PBE gives ordered Zn0.5Cd0.5Co2O4 (F-43m) a ΔHf of -1.13 eV/atom.
SevenNet-l3i5 (machine-learned potential) predicts that ScTiO3 (R-3c) has a ΔHf of -3.05 eV/atom.
LDA predicts that As4SeS (Pc) (remark: doubtful: it includes the strain energy of another functional's geometry) has a ΔHf of 0.06 eV/atom.
MACE-MPA-0 (machine-learned potential) gives MgZn2S3 (Cm) (Cm ordering) a ΔHf of -1.01 eV/atom.